First-principles data

With HSE, we obtain for LiUSe2 (space group R-3m) a magnetic moment of 0.75 μ_B/atom.
With HSE06+D3, we obtain for arsenolite (As4O6) (space group Fd-3m) a magnetic moment of 0.00 μ_B/atom.
With r2SCAN+rVV10, we obtain for As2TeSe2 (space group Cmc2_1) a magnetic moment of 0.00 μ_B/atom.
With r2SCAN+rVV10, we obtain for Tl2HfO3 (space group Cmcm) a magnetic moment of 0.00 μ_B/atom.
Measurements on Fe2O3 (γ (maghemite), cubic) find a saturation moment per atom of 0.48 μB. Calculations on Fe2O3 (iron oxide) (space group Cm) with PBE+U yield a magnetic moment of 0.00 μ_B/atom.
With r2SCAN+rVV10, we obtain for Mn9Se8Br2 (space group P2) a magnetic moment of 0.00 μ_B/atom.
Calculations on Ca2Ti2O5Cl2 (space group I4/mmm) with optB86b-vdW yield a magnetic moment of 0.00 μ_B/atom.
Calculations on LaTa2O6 (lanthanum tantalum oxide) (space group Fm-3m) with r²SCAN yield a magnetic moment of 0.00 μ_B/atom.
With GGA-PBEsol, we obtain for SrRh2Bi2 intermetallic (space group P3_221) a magnetic moment of 0.00 μ_B/atom.
Calculations on NiF3 (nickel fluoride) (space group P312) with r2SCAN+U yield a magnetic moment of 0.00 μ_B/atom.
With r²SCAN, we obtain for Mg2AuP2 (magnesium gold phosphide) (space group R-3m) a magnetic moment of 0.00 μ_B/atom.
With r²SCAN, we obtain for CaMgSiO4 (space group P-1) a magnetic moment of 0.00 μ_B/atom.
Calculations on NaScSnS4 (sodium scandium tin sulfide) (space group Pmma) with r²SCAN yield a magnetic moment of 0.00 μ_B/atom.
With GGA-PBE, we obtain for CeHf3N5 (cerium hafnium nitride) (space group Cmcm) a magnetic moment of 0.04 μ_B/atom.
With r²SCAN, we obtain for KAuSb (potassium gold antimonide) (space group Pmmn) a magnetic moment of 0.00 μ_B/atom.
Calculations on La2O2(TeO3) (space group Cc) with GGA-PBE yield a magnetic moment of 0.00 μ_B/atom.